{"formula": "SnSi3O8", "sg": "Fmm2", "case": "at 4 GPa", "xc": "DFT (PBE)", "longest distance from O to its first shell of neighbours [Å]": 1.634, "change in volume [%]": -4.300}
{"formula": "ScFeTe3", "sg": "Pm-3m, #221", "xc": "PET-OMat-S (machine-learned potential)", "lowest optical phonon at the zone centre (negative if imaginary) [cm⁻¹]": -166.7}
{"formula": "InAl3P2Sb2", "sg": "R3m, #160", "xc": "r2SCAN meta-GGA", "lattice constant a [Å]": 4.196, "lattice constant c [Å]": 41.09, "density [g/cm³]": 3.985, "mean distance to the nearest neighbour [Å]": 2.485}
{"formula": "MgCdZn2S4", "sg": "P3m1, #156", "case": "+1% (0001) biaxial strain, out-of-plane dimension fixed", "xc": "HSE06@PBE", "calculated smallest direct gap [eV]": 2.855}
{"formula": "InBAsSb", "sg": "R3m, #160", "case": "under 2 GPa pressure", "xc": "DFT (PBE)", "volume [Å³ per atom]": 21}
{"formula": "Sr6N2BiSb", "sg": "Fm-3m, #225", "xc": "DFT (PBE)", "bulk modulus [GPa]": 45}
{"formula": "alpha-quartz GeO2", "sg": "P3221", "case": "+0.75% uniaxial strain along [1-100]", "xc": "WC", "remark": "doubtful", "hole mass (harmonic mean over directions) [m_e]": 9.033}
{"formula": "AlAsO4", "sg": "I-4, #82", "case": "ε_[001] = -3%, uniaxial", "xc": "HSE06@PBE", "calculated smallest direct gap [eV]": 6.418}